First-principles data

At the binary-encounter-Bethe (BEB) theory on G0W0 levels//ωB97X-D3(BJ) level, gaseous Nb(NEt2) (name: (diethylamido)niobium) (remark: not checked against measurements) shows a total cross section for ionization by electron impact at 8 eV of 1.25 Å², a total cross section for ionization by electron impact at 10 eV of 2.93 Å², a total cross section for ionization by electron impact at 12 eV of 4.48 Å², a total cross section for ionization by electron impact at 15 eV of 7.19 Å², a total cross section for ionization by electron impact at 20 eV of 11.8 Å² and a total cross section for ionization by electron impact at 30 eV of 17.9 Å².